Crystal & Space group & Method & Theoretical smallest direct gap [eV] \\
\hline
HgKRbO$_2$ & I4mm, #107 & M06-SX & 3.875 \\